DFT results

Calculations on the hydrolytic cleavage of the Si–H bond in SiH(SiH3)2-H (a cluster representing silicon) in liquid water (extra explicit H2O: 3, medium: pure water, mechanism: associative) with r2SCAN-D4/SMD//B3LYP-D4 (remark: this method missed its lab check) yield a Gibbs free energy of activation ΔG‡ at 25 °C for the greatest climb from the reactants or any previously reached minimum of 110.8 kJ/mol and a log₁₀(k_TST/s⁻¹) per bond (pure H₂O, 25 °C) of -6.6. With r2SCAN-D4/SMD//B3LYP-D4, we obtain for aqueous Si-Ge scission with F⁻ as the etching species (SiF3-GeH3 cluster for SiGe) (3 additional explicit waters, etchant concentration 1 mol/L, associative mechanism, alternative to the lowest-energy path located) (remark: this method missed its lab check; rough, as a constrained structure stands in for a saddle; ωB97M-V's barriers for Ge and SiGe are far above those from measured etch rates) a Gibbs free energy of activation ΔG‡ at 25 °C for the greatest climb from the reactants or any previously reached minimum of 45.3 kJ/mol. With ωB97M-V/SMD//B3LYP-D4, we obtain for the aqueous cleavage of the B-O bond of [B(OH)F2-OSiH3]⁻ (a cluster model of borosilicate glass) by acid hydrolysis with H3O⁺ (3 additional explicit water molecules, 1 M etchant, dissociative pathway) (remark: this method missed its lab check; rough, as its top isn't a saddle) a Gibbs free energy of activation ΔG‡ at 25 °C for the greatest climb from the reactants or any previously reached minimum of 54.5 kJ/mol, a log10(k_Eyring/s⁻¹) per bond at 25 °C with 1 mol/L etchant of 3.2 and a per-bond log_10(k_TST/L mol⁻¹ s⁻¹) at 25 °C in the dilute limit of 3.2. With r2SCAN-D4/SMD//B3LYP-D4, we obtain for the cleavage of the Si-N bond in Si(OH)3-N(SiH3)2 (Si3N4 cluster model) by aqueous HF in the presence of acetic acid (3 extra explicit H2O, [preassociated etchant] = 1 M, associative mechanism) (remark: this method missed its lab check; ωB97M-V's Si-N barriers are far below those from measured etch rates) a Gibbs free energy of activation ΔG‡ at 25 °C for the greatest climb from the reactants or any previously reached minimum of 54.1 kJ/mol and a log10 of the Eyring rate constant per bond (s⁻¹) at 25 °C and 1 M preassociated etchant of 3.3. Calculations on Si–O bond cleavage in SiF3-OAs(OH)2 (a cluster model of As-doped oxide) by HF2⁻ in aqueous solution (3 additional explicit waters, etchant concentration 1 mol/L, associative mechanism, alternative to the lowest-energy path located) with r2SCAN-D4/SMD//B3LYP-D4 (remark: this method missed its lab check) yield a Gibbs free energy of activation ΔG‡ at 25 °C for the greatest climb from the reactants or any previously reached minimum of 23.3 kJ/mol. Calculations on the oxidation of the Ge–H bond in the SiGe cluster model GeH2(SiH3)–H by H2O2 in aqueous solution (extra explicit H2O: 3, etchant: 1 mol/L, mechanism: one-step oxidation) with PBE0-D3(BJ)/SMD//B3LYP-D4 (remark: this method missed its lab check; B3LYP-D4 and ωB97M-V disagree, so the saddle may be misplaced; ωB97M-V's barriers for Ge and SiGe are far above those from measured etch rates) yield a Gibbs free energy of activation ΔG‡ at 25 °C for the greatest climb from the reactants or any previously reached minimum of 131.5 kJ/mol and a log10(k_Eyring/s⁻¹) per bond at 25 °C with 1 mol/L etchant of -10.2. Calculations on the reaction of SiF3-H with F⁻ in water that breaks the Si–H bond (3 additional explicit waters, etchant concentration 1 mol/L, associative mechanism, alternative to the lowest-energy path located) with ωB97M-V/C-PCM//B3LYP-D4 (remark: this method missed its lab check; rough, as a constrained structure stands in for a saddle) yield a Gibbs free energy of activation ΔG‡ at 25 °C for the greatest climb from the reactants or any previously reached minimum of 86.4 kJ/mol. Calculations on the Si-N cleavage reaction in silicon nitride wet etching by aqueous HF2⁻ (model cluster Si(NH2)2F-NHSiH3) (no further explicit waters, etchant at 1 mol/L, associative path) with LC-ωPBE-D3(BJ)/SMD//B3LYP-D4 (remark: this method missed its lab check; probably overstates the barrier, as another protonated group would leave first; with so few waters the separated reactants lie too high, so the etchant seems too reactive; ωB97M-V's Si-N barriers are far below those from measured etch rates) yield an overall free-energy barrier ΔG‡ (25 °C, largest climb from the reactants or any earlier minimum, even an off-pathway one) of 58.6 kJ/mol and a log10(k_Eyring/s⁻¹) per bond at 25 °C with 1 mol/L etchant of 2.5. Calculations on the aqueous cleavage of the In-O bond of In(OH)2(H2O)-OSn(OH)3 (a cluster model of an oxide of In, Ga, Zn or Sn, such as IGZO or ITO) by HF (plus 3 explicit H2O, etchant conc. 1 M, route beginning with attachment of the incoming group to the metal) with ωB97M-V/SMD//B3LYP-D4 (remark: this method missed its lab check; the metal has fewer neighbors than in many solids, so may react far more easily than its film; the metal may hold too few waters; ωB97M-V's barriers on metals are below measured ones; forms with a further bridge, which can be much lower, were left out) yield a Gibbs free energy of activation ΔG‡ at 25 °C for the greatest climb from the reactants or any previously reached minimum of 49.4 kJ/mol and a log10(k_Eyring/s⁻¹) per bond at 25 °C with 1 mol/L etchant of 4.1. Calculations on titanium–oxygen bond rupture by H2O2 in water, with the oxygen–oxygen bond preserved, for the Ti(OH)3–OSi(OH)3 cluster representing titanium silicate (plus 3 explicit H2O, etchant conc. 1 M, route beginning with attachment of the incoming group to the metal) with LC-ωPBE-D3(BJ)/SMD//B3LYP-D4 (remark: this method missed its lab check; a lower path may exist; the metal has fewer neighbors than in many solids, so may react far more easily than its film; the metal may hold too few waters; ωB97M-V's barriers on metals are below measured ones; forms with a further bridge, which can be much lower, were left out) yield a Gibbs free energy of activation ΔG‡ at 25 °C for the greatest climb from the reactants or any previously reached minimum of 49.1 kJ/mol and a log10(k_Eyring/s⁻¹) per bond at 25 °C with 1 mol/L etchant of 4.2. Calculations on Si-Si bond oxidation in an aqueous medium with HO2⁻ as the oxidant (silicon represented by a SiHF2-SiH3 cluster) (1 M etchant, +3 explicit H2O, multi-step oxidation) with r2SCAN-D4/SMD//B3LYP-D4 (remark: this method missed its lab check; another path, with a much lower barrier, may be taken instead) yield a Gibbs free energy of activation ΔG‡ at 25 °C for the greatest climb from the reactants or any previously reached minimum of 22.2 kJ/mol and a log10(k_Eyring/s⁻¹) per bond at 25 °C with 1 mol/L etchant of 8.9. Calculations on Si–O bond cleavage in Si(OH)3-OSi(OH)3 (a cluster model of SiO2) by HF in aqueous solution (associative attack at 1 molar etchant, with 3 more water molecules included explicitly) with ωB97M-V/C-PCM//B3LYP-D4 (remark: this method missed its lab check) yield a Gibbs free energy of activation ΔG‡ at 25 °C for the greatest climb from the reactants or any previously reached minimum of 62.7 kJ/mol and a log10(k_Eyring/s⁻¹) per bond at 25 °C with 1 mol/L etchant of 1.8. With LC-ωPBE-D3(BJ)/SMD//B3LYP-D4, we obtain for the aqueous cleavage of the Si-As bond of SiH2(OH)-AsH2 (a cluster model of arsenic-doped silicon) by OH⁻ (3 further explicit waters, etchant at 1 mol/L, associative path) (remark: this method missed its lab check) a Gibbs free energy of activation ΔG‡ at 25 °C for the greatest climb from the reactants or any previously reached minimum of 54.3 kJ/mol and a log10(k_Eyring/s⁻¹) per bond at 25 °C with 1 mol/L etchant of 3.3. Calculations on the aqueous cleavage of the Ge-O bond of GeF3-OGe(OH)3 (a cluster model of GeO2) by HF (3 further explicit waters, etchant at 1 mol/L, associative path) with ωB97M-V/SMD//B3LYP-D4 (remark: this method missed its lab check) yield a Gibbs free energy of activation ΔG‡ at 25 °C for the greatest climb from the reactants or any previously reached minimum of 32.7 kJ/mol and a log10(k_Eyring/s⁻¹) per bond at 25 °C with 1 mol/L etchant of 7.1. With ωB97M-V/C-PCM//B3LYP-D4, we obtain for Si nitride Si-N bond cleavage by HF + H3O⁺ (Si(NH2)3-NH2 cluster, water as solvent) (3 extra explicit H2O, [preassociated etchant] = 1 M, associative mechanism) (remark: this method missed its lab check; ωB97M-V's Si-N barriers are far below those from measured etch rates) a Gibbs free energy of activation ΔG‡ at 25 °C for the greatest climb from the reactants or any previously reached minimum of 34.9 kJ/mol and a log10 of the Eyring rate constant per bond (s⁻¹) at 25 °C and 1 M preassociated etchant of 6.7. With LC-ωPBE-D3(BJ)/SMD//B3LYP-D4, we obtain for the aqueous cleavage of the Si-H bond of SiH(SiH3)2-H (a cluster model of silicon) by acid hydrolysis with H3O⁺ (3 further explicit waters, etchant at 1 mol/L, direct path with no adduct) (remark: this method missed its lab check; probably too high, as the hydronium must stay beside the bond) a Gibbs free energy of activation ΔG‡ at 25 °C for the greatest climb from the reactants or any previously reached minimum of 139.4 kJ/mol and a log10(k_Eyring/s⁻¹) per bond at 25 °C with 1 mol/L etchant of -11.6. With LC-ωPBE-D3(BJ)/SMD//B3LYP-D4, we obtain for Si-O bond breaking by H3PO4(aq) in a cluster model of HSQ (SiH(OH)2-OSiH3) (associative attack at 1 molar etchant, with 3 more water molecules included explicitly) (remark: this method missed its lab check) a Gibbs free energy of activation ΔG‡ at 25 °C for the greatest climb from the reactants or any previously reached minimum of 70.2 kJ/mol and a log10(k_Eyring/s⁻¹) per bond at 25 °C with 1 mol/L etchant of 0.5. With PBE0-D3(BJ)/SMD//B3LYP-D4, we obtain for the reaction of TaO(OH)2–OTaO(OH)2 (model compound for Ta2O5) with HF and the H3O⁺ ion that cleaves the Ta–O linkage in water (3 additional H2O treated explicitly, pre-associated etchant at 1 mol dm⁻³, initial addition of the new group to the metal as an alternative to the lowest route found) (remark: this method missed its lab check; the metal has fewer neighbors than in many solids, so may react far more easily than its film; the metal may hold too few waters; ωB97M-V's barriers on metals are below measured ones; forms with a further bridge, which can be much lower, were left out) a Gibbs free energy of activation ΔG‡ at 25 °C for the greatest climb from the reactants or any previously reached minimum of 73.1 kJ/mol. With LC-ωPBE-D3(BJ)/SMD//B3LYP-D4, we obtain for the aqueous cleavage of the Si-O bond of Si(OH)2-O in the ring Si(OH)2O(SiH2O)4 (a cluster model of SiO2) by HF with H3O⁺ (3 further explicit waters, etchant at 1 mol/L, its parts already together, associative path) (remark: this method missed its lab check) a Gibbs free energy of activation ΔG‡ at 25 °C for the greatest climb from the reactants or any previously reached minimum of 66.0 kJ/mol and a log10 of the Eyring rate constant per bond (s⁻¹) at 25 °C and 1 M preassociated etchant of 1.2. With PBE0-D3(BJ)/SMD//B3LYP-D4, we obtain for the reaction of H3O⁺(aq) with the SiBN model cluster B(OH)2-NHSiH3 that hydrolyzes the B–N bond (3 additional explicit waters, etchant concentration 1 mol/L, associative mechanism, alternative to the lowest-energy path located) (remark: this method missed its lab check) a Gibbs free energy of activation ΔG‡ at 25 °C for the greatest climb from the reactants or any previously reached minimum of 53.9 kJ/mol. With PBE0-D3(BJ)/SMD//B3LYP-D4, we obtain for Ge(SiH3)(OH)2-H + OH⁻ (aqueous Ge-H cleavage, SiGe cluster model) (3 additional explicit waters, etchant concentration 1 mol/L, associative mechanism, alternative to the lowest-energy path located) (remark: this method missed its lab check; ωB97M-V's barriers for Ge and SiGe are far above those from measured etch rates) a Gibbs free energy of activation ΔG‡ at 25 °C for the greatest climb from the reactants or any previously reached minimum of 87.7 kJ/mol. Calculations on P–F bond cleavage in [PH(O)2-F]⁻ by OH⁻ in aqueous solution (3 extra explicit H2O, [etchant] = 1 M, direct route, no adduct) with ωB97M-V/SMD//B3LYP-D4 (remark: this method missed its lab check; continuum solvation is poor at so high a charge) yield a Gibbs free energy of activation ΔG‡ at 25 °C for the greatest climb from the reactants or any previously reached minimum of 81.5 kJ/mol, a log10(k_Eyring/s⁻¹) per bond at 25 °C with 1 mol/L etchant of -1.5 and a per-bond log_10(k_TST/L mol⁻¹ s⁻¹) at 25 °C in the dilute limit of -1.5. With LC-ωPBE-D3(BJ)/SMD//B3LYP-D4, we obtain for the reaction of H3O⁺(aq) with the GaSb model cluster GaCl2(H2O)-SbH2 that hydrolyzes the Ga–Sb bond (extra explicit H2O: 3, etchant: 1 mol/L, reaction type: hydrolysis) (remark: this method missed its lab check; the metal has fewer neighbors than in many solids, so may react far more easily than its film; the metal may hold too few waters; ωB97M-V's barriers on metals are below measured ones) a Gibbs free energy of activation ΔG‡ at 25 °C for the greatest climb from the reactants or any previously reached minimum of 73.8 kJ/mol and a log10(k_Eyring/s⁻¹) per bond at 25 °C with 1 mol/L etchant of -0.1. With ωB97M-V/SMD//B3LYP-D4, we obtain for the oxidation of the Si–Si bond in the silicon cluster model SiF3–Si(SiH3)3 by aqueous peracetic acid (1 M etchant, +3 explicit H2O, multi-step oxidation) (remark: this method missed its lab check) a Gibbs free energy of activation ΔG‡ at 25 °C for the greatest climb from the reactants or any previously reached minimum of 47.3 kJ/mol, a log10(k_Eyring/s⁻¹) per bond at 25 °C with 1 mol/L etchant of 4.5 and a per-bond log_10(k_TST/L mol⁻¹ s⁻¹) at 25 °C in the dilute limit of 4.5. With PBE0-D3(BJ)/SMD//B3LYP-D4, we obtain for the aqueous cleavage of the Si-H bond of Si(SiH3)3-H (a cluster model of silicon) by OH⁻ with N(CH3)4⁺ (3 extra explicit H2O, [preassociated etchant] = 1 M, associative mechanism) (remark: this method missed its lab check) a Gibbs free energy of activation ΔG‡ at 25 °C for the greatest climb from the reactants or any previously reached minimum of 72.1 kJ/mol and a log10 of the Eyring rate constant per bond (s⁻¹) at 25 °C and 1 M preassociated etchant of 0.2. With ωB97M-V/SMD//B3LYP-D4, we obtain for the HF-mediated splitting of the Y–O bond in the Y(OH)2(H2O)-OSi(OH)3 cluster model of yttrium silicate in aqueous media (3 additional explicit water molecules, 1 M etchant, alternative to the lowest pathway found, incoming group binds to the metal first) (remark: this method missed its lab check; the metal has fewer neighbors than in many solids, so may react far more easily than its film; the metal may hold too few waters; ωB97M-V's barriers on metals are below measured ones; forms with a further bridge, which can be much lower, were left out) a Gibbs free energy of activation ΔG‡ at 25 °C for the greatest climb from the reactants or any previously reached minimum of 55.7 kJ/mol. Calculations on the aqueous cleavage of the Si-O bond of Si(OSiH3)2(NH2)-OSiH3 (a cluster model of silicon oxynitride) by HF2⁻ (3 further explicit waters, etchant at 1 mol/L, associative path) with ωB97M-V/SMD//B3LYP-D4 (remark: this method missed its lab check; probably overstates the barrier, as another protonated group would leave first) yield a Gibbs free energy of activation ΔG‡ at 25 °C for the greatest climb from the reactants or any previously reached minimum of 73.7 kJ/mol and a log10(k_Eyring/s⁻¹) per bond at 25 °C with 1 mol/L etchant of -0.1. Calculations on Si-N bond breaking by H2O (NH3-assisted, aqueous, Si3N4 cluster model Si(NH2)2F-NHSiH3) (3 additional explicit waters, etchant concentration 1 mol/L, associative mechanism, alternative to the lowest-energy path located) with LC-ωPBE-D3(BJ)/SMD//B3LYP-D4 (remark: this method missed its lab check; ωB97M-V's Si-N barriers are far below those from measured etch rates) yield a Gibbs free energy of activation ΔG‡ at 25 °C for the greatest climb from the reactants or any previously reached minimum of 54.0 kJ/mol. With DLPNO-CCSD(T)/CBS//B3LYP-D4 plus ωB97M-V/SMD solvation, we obtain for F⁻-induced Si–N bond scission in Si(NH2)3-NHSiH3 (a cluster representing silicon nitride) in water (associative attack at 1 molar etchant, with 3 more water molecules included explicitly) (remark: this method missed its lab check; ωB97M-V's Si-N barriers are far below those from measured etch rates) a Gibbs free energy of activation ΔG‡ at 25 °C for the greatest climb from the reactants or any previously reached minimum of 92.0 kJ/mol and a log10(k_Eyring/s⁻¹) per bond at 25 °C with 1 mol/L etchant of -3.3. With PBE0-D3(BJ)/SMD//B3LYP-D4, we obtain for aqueous Sn-O scission with F⁻ as the etching species (Sn(OH)3-OSn(OH)3 cluster for SnO2) (4 additional explicit water molecules, 1 M etchant, alternative to the lowest pathway found, incoming group binds to the metal first) (remark: this method missed its lab check; the metal has fewer neighbors than in many solids, so may react far more easily than its film; the metal may hold too few waters; ωB97M-V's barriers on metals are below measured ones; forms with a further bridge, which can be much lower, were left out) a Gibbs free energy of activation ΔG‡ at 25 °C for the greatest climb from the reactants or any previously reached minimum of 48.2 kJ/mol. With ωB97M-V/C-PCM//B3LYP-D4, we obtain for the cleavage of the Si–Si bond in the Si cluster model Si(SiH3)F2-SiH3 by HCl in water (3 extra explicit H2O, [preassociated etchant] = 1 M, associative mechanism) (remark: this method missed its lab check) a Gibbs free energy of activation ΔG‡ at 25 °C for the greatest climb from the reactants or any previously reached minimum of 123.6 kJ/mol and a log10 of the Eyring rate constant per bond (s⁻¹) at 25 °C and 1 M preassociated etchant of -8.9. With ωB97M-V/C-PCM//B3LYP-D4, we obtain for the wet-etch step in which aqueous OH⁻ breaks the Sn-O bond of the SnO2 cluster model Sn(OH)3-OSn(OH)3 (extra explicit H2O: 6, etchant: 1 mol/L, reaction type: hydrolysis) (remark: this method missed its lab check; rough, as its top isn't a saddle; the metal has fewer neighbors than in many solids, so may react far more easily than its film; the metal may hold too few waters; ωB97M-V's barriers on metals are below measured ones; forms with a further bridge, which can be much lower, were left out) a Gibbs free energy of activation ΔG‡ at 25 °C for the greatest climb from the reactants or any previously reached minimum of 41.4 kJ/mol and a log10(k_Eyring/s⁻¹) per bond at 25 °C with 1 mol/L etchant of 5.5.